{"compound": "vapor-phase SiF2 insertion into a bond of Ta(CH3)3Cl2 producing Ta(SiClF2)(CH3)3Cl", "method": "ωB97X-D3(BJ)", "molar reaction entropy ΔrS at T = 298 K and p = 1 bar [J/(mol K)]": -173.7, "zero-point energy correction to the reaction enthalpy [kJ/mol]": 7.4}
{"compound": "a-InGaZnO (In:Ga:Zn = 3:1:2)", "system": "In atom (bonded to 5 O; 3.41 Å from the defect) at an O vacancy (charge +2; the missing O was bonded to 1 In, 1 Ga and 1 Zn; nearest metals Zn at 1.8 Å, Ga at 2.0 Å, In at 2.6 Å, In at 3.3 Å and In at 3.4 Å)", "method": "HSE06 on r2SCAN geometries", "remark": "such values missed their lab check, which had only other elements; a learned potential made the glass; the structure isn't a minimum in HSE06", "¹¹⁵In nuclear quadrupole coupling constant (C_Q) [MHz]": -174}
{"compound": "a-InGaZnO (In:Ga:Zn = 2:1:2)", "system": "O atom (bonded to 1 In and 2 Ga; to 2 In and 2 Ga without the defect; 3.69 Å from the defect) at interstitial H (charge -1; as H on metal; nearest metals In at 1.8 Å, In at 2.2 Å, Ga at 2.7 Å, Zn at 2.8 Å and Ga at 2.9 Å)", "method": "LAK on r2SCAN geometries", "remark": "such values missed their lab check; a learned potential made the glass; usually not the lowest form at this charge", "¹⁷O NMR quadrupolar coupling parameter C_Q [MHz]": 5.06}
{"compound": "gas-phase reaction HfCp2Cl2 + cyclo[OSiH2OSiH2] → Hf(OSiH2OSiH2(cyclo[CHCHCHCHCH]))CpCl2", "system": "second reactant: a molecular model of a siloxane ring of two Si; surface modeled: silica", "method": "ωB97X-D3(BJ)", "molar reaction entropy ΔrS at T = 298 K and p = 1 bar [J/(mol K)]": -140.8, "zero-point energy correction to the reaction enthalpy [kJ/mol]": -2.0}
{"compound": "beta-Ga2O3", "system": "carbon–chlorine defect pair (CO–ClO), charge 0, spin 1/2, on the O site with 3 Ga at a mean 1.91 Å and the O site with 4 Ga at a mean 2.01 Å, about Cs symmetry, nucleus: Ga with 3 O at 1.84 to 1.88 Å and 1 C at 1.91 Å, 1.91 Å from the atom with the most spin", "method": "HSE06", "remark": "this charge is never the stable one", "nuclear quadrupole coupling constant (NQCC) of gallium-69 [MHz]": -48.5, "asymmetry of the EFG tensor": 0.08, "site spin magnetisation (Voronoi-cell integration) [electrons]": 0.007, "net s-electron spin within the atom's projector augmented-wave sphere [electrons]": -0.007, "p-projected spin magnetization within the atom's PAW sphere [electrons]": -0.003, "d-projected spin magnetization within the atom's PAW sphere [electrons]": 0.011}
{"compound": "bare Ir(111) slab", "system": "C atom (in C6H14NSi; bonded to 3 H and C; one of 4 alike) of reacted SiH3(NiPr2) (split into C6H14NSi (on Ir) and 3 × H (on Ir)), coverage = 0.98/nm2", "method": "r2SCAN ΔSCF on r2SCAN+rVV10 geometries", "remark": "not checked against measurements; other products may be lower; the hole is probably overscreened in this small cell; a charge-transfer final state, so the main line may lie higher", "C 1s binding energy shift with respect to C bound to 3 H and another C in gaseous SiH3(NiPr2) (adsorbate-free surface's work function added) [eV]": -0.14}
{"compound": "α-Al2O3", "system": "fluorine in an interstitial position (F(i)), direction-averaged, q = +1, n_def = 1e20 cm⁻³, carrier-phonon scattering not included", "method": "PBEsol (partly with r2SCAN force constants) + T-matrix and Boltzmann transport", "remark": "the same calculation in r2SCAN missed its lab check on dopants that give free carriers; the defect's scattering is probably a little low; may not be converged in the phonon mesh", "200 K lattice thermal conductivity [W/m-K]": 44.9, "400 K lattice thermal conductivity [W/m-K]": 20.7, "600 K lattice thermal conductivity [W/m-K]": 14.1}
{"compound": "wurtzite GaN", "system": "magnesium–manganese defect pair (MgGa–MnGa), charge +1, spin 1, about Cs symmetry, nucleus: Ga with 4 N at 1.92 to 2.04 Å, 3.2 Å from the atom with the most spin, mean of 2 alike", "method": "PBEsol on HSE06 geometries", "nuclear quadrupole coupling constant (NQCC) of gallium-69 [MHz]": 25.2, "site spin magnetisation (Voronoi-cell integration) [electrons]": 0.010}
{"compound": "bare monoclinic ZrO2(-111)", "system": "surface Zr atom (bonded to 6 O and H, and to C of the adsorbate; 1.5 Å below the adsorbate-free surface's top heavy atom) beside intact adsorbed Zr(NEtMe)4, coverage 0.75 per nm²", "method": "PBEsol ΔSCF on r2SCAN+rVV10 geometries", "remark": "its lab check passed, but had no case like this; its calibration, in a metal, may not carry over; less sure, as electrons probably drifted into a level that the hole pulls down; less sure for a transition metal in a compound", "Zr 3d5/2 core-level binding energy (CLBE, from the surface's pre-adsorption vacuum level, aligned to one measured peak) [eV]": 186.31}
{"compound": "a-InGaZnO (In:Ga:Zn = 5:1:6)", "system": "O atom (bonded to 3 In; 2.86 Å from the defect) at interstitial H (charge -1; as H on metal; nearest metals Zn at 1.6 Å, In at 2.0 Å, In at 3.3 Å, In at 3.3 Å and Zn at 3.4 Å)", "method": "r²SCAN", "remark": "such values missed their lab check; a learned potential made the glass; usually not the lowest form at this charge", "¹⁷O NMR quadrupolar coupling parameter C_Q [MHz]": 5.34, "asymmetry ηQ of the quadrupole coupling tensor": 0.43}
{"compound": "wurtzite AlN carrying Ti on the cation sublattice at 2.08% site occupancy and C on the anion sublattice at 2.08% site occupancy", "system": "σ = 0, Al47TiCN47 SQS (one configuration), lowest path found for P reversal of 48 f.u., no constraint on the path", "method": "LDA", "remark": "not checked against measurements", "switching barrier Eb [meV per formula unit]": 92.9}
{"compound": "cation-codoped polar orthorhombic HfO2 containing Al (6.25% of cation sites) and Mo (3.12% of cation sites)", "system": "unstressed, disorder represented by a single Hf29Al2MoO64 quasirandom cell", "method": "r2SCAN+rVV10", "average clamped static dielectric constant": 23.0, "clamped static relative permittivity along a (long axis)": 18.8, "ε22(0), electronic plus ionic, at fixed strain": 25.0, "polar-axis (c) static dielectric constant, strain-clamped": 25.1}
{"compound": "zircon-type HfSiO4", "system": "phosphorus–vacancy defect pair (PSi–VHf), most stable configuration of each charge state", "method": "r²SCAN", "remark": "not checked against measurements", "minimum principal component of the elastic dipole tensor, charge state -1, Fermi level at the valence band maximum (positive for expansion) [eV]": -1.9, "middle principal elastic dipole moment at charge -1, Fermi level at VBM (sign convention: positive expands the crystal) [eV]": 5.9, "highest principal component of the elastic dipole tensor, P_max (charge state -1, Fermi level at the valence band maximum, positive for expansion of the host) [eV]": 10.8}
{"compound": "silicon-doped, cation-deficient Al0.75Sc0.25N, hexagonal BN-like polymorph with planarity enforced, 6.25% dopant and 2.08% compensating vacancies on cation sites", "system": "epitaxially strained to the (0001) plane of the wurtzite phase at +2% biaxial strain, single Al32Sc12Si3N48 SQS", "method": "HSE06 on r2SCAN+rVV10 geometries", "remark": "this method missed its lab check", "calculated Eg (counting any defect levels) [eV]": 3.04}
{"compound": "bare Ta(110) slab", "system": "surface Ta atom (bonded to 10 Ta, and to O of the adsorbate; 0.1 Å above the adsorbate-free surface's top heavy atom; one of 2 alike) beside reacted OH (split into O (on Ta) and H (on Ta)), coverage = 0.81/nm2", "method": "r2SCAN ΔSCF on r2SCAN+rVV10 geometries", "remark": "other products may be lower", "Ta 4f7/2 BE (vs. EF, one-point calibration to experiment) [eV]": 22.29, "ΔBE(Ta 4f7/2) vs. the substrate peak [eV]": 0.73, "initial-state contribution to the Ta 4f7/2 core-level shift relative to the substrate peak [eV]": 0.83, "final-state component of the Ta 4f7/2 CLS (referenced to the substrate line) [eV]": -0.10}
{"compound": "solid Fe(C14H8F6) (C14H8F6 has SMILES FC1(F)C(F)(F)C(F)([c-]2cccc2)C1(F)[c-]1cccc1)", "system": "P21/c molecular crystal with 4 formula units in the primitive unit cell", "method": "rev-vdW-DF2", "remark": "this method missed its lab check on differences between like compounds; probably too high, as the crystal has no thermal expansion or disorder", "ΔS_subl (T = 298 K, P = 1 bar) [J/(mol K)]": 207}
{"compound": "cristobalite-like GeSe2", "space_group": "I-42d", "system": "interstitial Ni", "method": "r2SCAN+rVV10 with HSE06 band edges", "remark": "a lower state may be missing; a further charge may be stable", "lowest stable charge state [e]": -1}
{"compound": "a-InGaZnO (In:Ga:Zn = 2:3:1)", "system": "In atom (neighbours O at 2.10, 2.10, 2.13, 2.21 and 2.33 Å; nearest metal In at 2.99 Å; 1.94 Å from the defect) at an O vacancy with one H 3.0 Å away (charge 0; as H on metal; the missing O was bonded to 2 In, 1 Ga and 1 Zn; the metals nearest to the vacant site are In at 1.9 Å, In at 2.0 Å, In at 2.6 Å, In at 2.9 Å and In at 3.4 Å)", "method": "LAK on r2SCAN geometries", "remark": "a learned potential made the glass; the structure isn't a minimum in HSE06; this form is never the stable one in HSE06", "s-channel spin population in the atom's projector augmented-wave sphere [electrons]": 0.031, "p-projected spin density integrated over the atomic PAW sphere [electrons]": 0.042, "d spin density integrated over the atom's PAW sphere [electrons]": 0.011}
{"compound": "bare anatase TiO2(101)", "system": "Cl atom (bonded to Si, and to Ti of the surface) of intact adsorbed SiMe3Cl, coverage 0.86 per nm²", "method": "HSE06 ΔSCF on r2SCAN+rVV10 geometries", "remark": "its lab check passed, but had no case like this; at best metastable, as a reacted form is lower", "Cl 2p3/2 core-level binding energy (CLBE, from the surface's pre-adsorption vacuum level, aligned to one measured peak) [eV]": 205.20}
{"compound": "amorphous SiO2 slab carrying 4.1 F atoms per nm² of surface", "system": "etch step (*O)SiF3 + CH3F(g) → *OCH3 + SiF4(g) (CH3F breaking the last Si-O back bond; once the site has reacted with 2 HF), Si site with initial Si-F bond lengths of 1.56, 1.57 and 1.57 Å and Si-O of 1.60 Å, cleavage of the 1.60 Å bond, 1.45 nm² surface cell", "method": "r2SCAN+rVV10", "remark": "one patch of a glass that a learned potential made; one site of one small amorphous model; the surface is metastable, as it has a lower form", "zero-point vibrational energy (ZPVE) correction to the barrier height from the adsorbed state [eV]": -0.03, "ZPE correction to the transition-state energy relative to the separated reactants [eV]": 0.00, "ΔE_ZPE of adsorption into the pre-reaction state [eV]": 0.03, "zero-point vibrational energy (ZPVE) correction to the reaction energy, with reactants and products at infinite separation [eV]": 0.02}
{"compound": "single Au adatom at an A step (with a square microfacet) of Pt(111)", "method": "GGA-PBEsol", "relative energy of the lower-edge step site (terrace = 0) [eV]": -0.856}
{"compound": "MgZnO2 (Pmc21) with In on 6.25% of the Mg sites (1.3×10²¹ cm⁻³)", "system": "ordered alloy, periodic array of neutral dopants, at the undoped r2SCAN lattice, no spin-orbit coupling", "method": "LAK on r2SCAN geometries", "remark": "the same calculation in HSE06 missed its lab check", "rigid-band optical effective mass of the undoped host along the a axis at the same electron density [m_0]": 0.496, "optical effective mass along b of the undoped host in the rigid-band approximation at the same electron concentration [m_0]": 0.514, "optical effective mass for E ∥ c (pure host, rigid bands, equal electron count) [m_0]": 0.505}
{"compound": "SiHF2 adsorbed on the Si-terminated HfSi(210) surface (b < c < a)", "method": "RPBE//rev-vdW-DF2", "remark": "the same calculation in rev-vdW-DF2 missed its lab check", "E_form (ref. HF(g), SiH4(g), H2(g)) [eV]": -2.46}
{"compound": "B3 AlAs", "system": "aluminum-site vacancy (VAl), spin state with total moment 3 μB for defect charge 0 and 2 μB for defect charge -1", "method": "HSE06", "remark": "the spin is unsure", "(0/−) charge transition level above the VBM [eV]": 0.73, "(0/−) charge transition level below the CBM [eV]": 1.36}